Simulation summary

With transition-state theory on r²SCAN+rVV10, we obtain for MoF6 adsorbed on a full inhibitor layer of butylphosphonic acid (bound by BuPO3H2 → PC4H10O3* + ½ H2; 5.6 per nm²) on clean TiN (100) facet (in-plane cell area 1.78 nm², pressure of the gas 10 Pa) (remark: not checked against measurements; the adsorbed precursor is ionized, so this holds only at about one per cell; with estimated vibrations) a log10 of the equilibrium fractional coverage by the intact molecule, ignoring reactions (400 °C) of -3.2.

With transition-state theory on r²SCAN+rVV10, we obtain for WCl5 adsorbed on a full inhibitor layer of acetic acid (bound by AcOH + OH* → C2H3O2* + H2O; 5.4 per nm²) on amorphous Al2O3 film surface with an areal OH density of 7.2/nm² (in-plane cell area 1.11 nm², pressure of the gas 10 Pa) (remark: not checked against measurements; one patch of a glass that a learned potential made; the reference layer relaxed to a lower form; the slab has a lower form; with estimated vibrations) a log10 of the equilibrium fractional coverage by the intact molecule, ignoring reactions (400 °C) of -4.5.

With transition-state theory on r²SCAN+rVV10, we obtain for MoCl5 adsorbed on a full inhibitor layer of 1,3-diisopropylimidazol-2-ylidene (bound by IiPr + H* → C9H17N2*; 0.7 per nm²) on amorphous SiO2 film surface with an areal OH density of 4.1/nm² (in-plane cell area 1.45 nm², pressure of the gas 10 Pa) (remark: not checked against measurements; one patch of a glass that a learned potential made; the slab has a lower form; with estimated vibrations) a log10 of the equilibrium fractional coverage by the intact molecule, ignoring reactions (400 °C) of 0.0.

Calculations on trichloro(cyclopentadienyl)hafnium adsorbed on a full inhibitor layer of bis(dimethylamino)dimethylsilane (bound by SiMe2(NMe2)2 + H* → SiC4H12N* + C2H7N; 1.7 per nm²) on amorphous HfO2 with 6.7 OH per nm² (1.19 nm² cell, gas at 10 Pa) with transition-state theory on ωB97M-V//r²SCAN+rVV10 (remark: not checked against measurements; one patch of a glass that a learned potential made; with estimated vibrations) yield a log10 of the equilibrium fractional coverage by the intact molecule, ignoring reactions (250 °C) of -8.5.

Calculations on MoCl5 adsorbed on a full inhibitor layer of HCOOH (bound by HCOOH + NH2* → CHO2* + NH3; 4.3 per nm²), less one molecule per cell, on amorphous Si3N4 with surface densities of 4.3 NH2 and 4.3 NH per nm² (in-plane cell area 1.16 nm², pressure of the gas 10 Pa) with transition-state theory on optB88-vdW//r²SCAN+rVV10 (remark: not checked against measurements; one patch of a glass that a learned potential made; the slab has a lower form; with estimated vibrations) yield a log10 of the equilibrium fractional coverage by the intact molecule, ignoring reactions (400 °C) of -3.5.

Calculations on methoxo(methyl)bis(methylcyclopentadienyl)hafnium adsorbed on a full inhibitor layer of acetylacetone (enol) (bound by Hacac → C5H7O2* + ½ H2; 2.7 per nm²) on bare tungsten(110) (in-plane cell area 1.48 nm², pressure of the gas 10 Pa) with transition-state theory on optB88-vdW//r²SCAN+rVV10 (remark: not checked against measurements; with estimated vibrations) yield a log10 of the equilibrium fractional coverage by the intact molecule, ignoring reactions (250 °C) of -6.3.

With transition-state theory on optB88-vdW//r²SCAN+rVV10, we obtain for MoCl5 adsorbed on a full inhibitor layer of aniline (bound by aniline + OH* → C6H6N* + H2O; 2.3 per nm²) on hydroxylated m-ZrO2(-111) with 4.5 bridging OH/nm² (in-plane cell area 1.33 nm², pressure of the gas 10 Pa) (remark: not checked against measurements; with estimated vibrations) a log10 of the equilibrium fractional coverage by the intact molecule, ignoring reactions (400 °C) of -0.3.

Calculations on tricarbonyl(trimethylenemethane)ruthenium adsorbed on a full inhibitor layer of acetic acid (bound by AcOH + OH* → C2H3O2* + H2O; 3.9 per nm²) on amorphous Ta2O5 with 4.7 OH per nm² (1.27 nm² cell, gas at 10 Pa) with transition-state theory on ωB97M-V//r²SCAN+rVV10 (remark: not checked against measurements; one patch of a glass that a learned potential made; the slab has a lower form; with estimated vibrations) yield a log10 of the equilibrium fractional coverage by the intact molecule, ignoring reactions (250 °C) of -5.4.